Calculated properties

r2SCAN+rVV10 run on initially bare 4H-SiC(11-20), after adsorbing 29.8 F per nm², 1.07 nm² cell (remark: a rebuilt layer, which a real surface needn't reach; from a provisional projection) finished: ICOHP before modification, averaged over the intact back bonds between C and lifted surface Si bound to 3 added F = -9.51 eV, bond-averaged ICOHP after modification between a lifted surface Si bound to 3 added F and the C neighbours to which it is still back-bonded = -7.25 eV
r2SCAN with semicore states run on amorphous In-Ga-O with In:Ga = 1:2, O atom (bonded to 3 Ga at 1.90 to 1.93 Å), defect-free, quenched sample 5 (remark: such values missed their lab check; a learned potential made the glass) finished: nuclear quadrupole coupling constant C_Q of ¹⁷O = 3.84 MHz
hybrid DFT (HSE06) run on B1 N1 (F-43m), Mg_B center, charge 0, spin 1/2, about C3v symmetry, nucleus: B with 4 N at 1.50 to 1.59 Å, 3.23 Å from the atom with the most spin, mean of 6 alike finished: net spin within the atom's Voronoi cell = -0.001 electrons, p-projected spin magnetization within the atom's PAW sphere = -0.001 electrons
DD-r2SCAN run on HfSiO4 (I41/amd), Cu on Hf's site, net spin 2 μB at charge -1 and 1 μB at charge -2 (remark: from an extrapolated curve; such barriers missed their lab check, and real ones can be far lower) finished: height of the crossing point above the initial-state minimum in the configuration coordinate diagram, hole capture at q = -2 = 0.21 eV
r2SCAN+rVV10 run on a bilayer of GaSe-type GaInSe2 (Se-In-Ga-Se from the bottom) on SnSe2 in AbC BaaB stacking, sites lettered from the bottom, anions in capitals, strained to a common lattice (remark: not checked against measurements) finished: energy relative to AbC AccA stacking = 8.64 meV per unit cell, vdW gap d_vdW (atomic plane to atomic plane) = 3.194 Å, potential step ΔV (upper minus lower vacuum) = 286.5 mV, in-plane rigid-layer mode frequency = 12.5 cm⁻¹, rigid-layer breathing mode frequency = 24.1 cm⁻¹, electron transfer from the bottom layer to the top layer = -0.29 ×10¹² cm⁻²
transition-state theory on RPBE//r2SCAN+rVV10 run on α-cristobalite SiO2(101) with 4.9 single Si-OH groups per nm², reaction O-Si(OEt)3* + H2O → O-Si(OH)(OEt)2* + EtOH (co-reactant's ligand exchange; following O-H* + Si(OEt)4 → O-Si(OEt)3* + EtOH; the grafted Si is bonded to one O of the surface), 1.63 nm² cell (remark: r2SCAN+rVV10 missed its lab check on barriers; a higher saddle may lie on the way) finished: log k (base 10, s⁻¹) referenced to the adsorbed state, T = 300 °C = -2.1, log k (base 10, s⁻¹) referenced to the adsorbed state, T = 400 °C = -0.1
PBEsol on HSE06 geometries run on baddeleyite-type HfO2, Ca_Hf-N_O associate, charge -2, spin 1/2, on the O site with 4 Hf at a mean 2.20 Å, about C1 symmetry, nucleus: Hf with 6 O at 2.04 to 2.30 Å and 1 N at 2.14 Å, 2.14 Å from the atom with the most spin finished: net spin within the atom's Voronoi cell = -0.002 electrons
binary-encounter-Bethe (BEB) theory on G0W0 levels//ωB97X-D3(BJ) run on gaseous Sn(OEt)4, name: tetraethoxotin (remark: not checked against measurements) finished: total electron-impact ionization cross section Q_ion(100 eV) = 33.5 Å², total electron-impact ionization cross section Q_ion(200 eV) = 27.1 Å², total electron-impact ionization cross section Q_ion(500 eV) = 16.1 Å², total electron-impact ionization cross section Q_ion(1000 eV) = 9.79 Å²